{"compound": "clean copper (111) surface", "system": "full inhibitor layer of acetic acid (bound by AcOH → C2H3O2* + ½ H2), lateral cell area 1.48 nm², 6.7 molecules per square nanometre", "method": "r2SCAN+rVV10", "average O-Cu distance in the surface bonds [angstrom]": 2.01, "mean Q_Bader of a molecule's largest adsorbed fragment [e]": -0.64, "Δμ per cell vs. the uninhibited surface (positive for positive end outward) [e Å]": 1.23}